gas-phase dissociation IrMe(CO)3 → Ir(CO)3 + CH3 by PBE0-D3(BJ)//ωB97X-D3(BJ) (remark: not checked against measurements) => D_0 2.73 eV
reaction AgCl(PH₃)(g) → AgCl(g) + PH₃(g) by r2SCAN-D4//ωB97X-D3(BJ) (remark: not checked against measurements) => D_0 1.50 eV
dissociation of WH₂F₃ into WHF₃ and H in the gas phase by ωB97M-V//ωB97X-D3(BJ) (remark: not checked against measurements) => D_0 2.11 eV
dissociation of PF₂Cl into PFCl and F in the gas phase by CCSD(T)//ωB97X-D3(BJ) (remark: not checked against measurements) => D_0 5.32 eV
dissociation of WHF into WF and H in the gas phase by CCSD(T)//ωB97X-D3(BJ) (remark: not checked against measurements) => D_0 3.06 eV
gas-phase dissociation ZrCpF → ZrF + Cp by PBE0-D3(BJ)//ωB97X-D3(BJ) (remark: not checked against measurements; a ground state's spin is unsure) => D_0 4.87 eV
gas-phase dissociation BBr3(thf) → BBr2(thf) + Br, thf: tetrahydrofuran by r2SCAN-D4//ωB97X-D3(BJ) (remark: not checked against measurements) => D_0 3.98 eV
gas-phase dissociation ZnEt(SiMe3) → Zn(SiMe3) + C2H5 by ωB97M-V//ωB97X-D3(BJ) (remark: not checked against measurements) => D_0 2.71 eV
the gas-phase dissociation Mo(O)EtCl → Mo(O)Et + Cl by ωB97M-V//ωB97X-D3(BJ) (remark: not checked against measurements; a ground state's spin is unsure) => D_0 4.70 eV
gas-phase dissociation InH(OiPr) → In(OiPr) + H by B2GP-PLYP-D3(BJ)//ωB97X-D3(BJ) (remark: not checked against measurements) => D_0 0.73 eV
gas-phase dissociation SiMe2(tBu) → SiMe(tBu) + CH3 by B2GP-PLYP-D3(BJ)//ωB97X-D3(BJ) (remark: not checked against measurements) => D_0 2.74 eV
gas-phase dissociation Co(CO)2(NO)(CNMe) → Co(CO)(NO)(CNMe) + CO, CNMe: methyl isocyanide by ωB97M-V//ωB97X-D3(BJ) (remark: not checked against measurements; spin-contaminated) => D_0 1.14 eV
the gas-phase dissociation WSCl2 → WCl2 + S by ωB97M-V//ωB97X-D3(BJ) (remark: not checked against measurements; a ground state's spin is unsure) => D_0 5.45 eV
reaction AlCl(AsH₃)(g) → AlCl(g) + AsH₃(g) by r2SCAN-D4//ωB97X-D3(BJ) (remark: not checked against measurements) => D_0 0.09 eV
the gas-phase dissociation Ga(OAc)2 → Ga(OAc) + OAc by PBE0-D3(BJ)//ωB97X-D3(BJ) (remark: not checked against measurements) => D_0 2.21 eV
dissociation of InCl₃(CO) into InCl₂(CO) and Cl in the gas phase by r2SCAN-D4//ωB97X-D3(BJ) (remark: not checked against measurements) => D_0 3.77 eV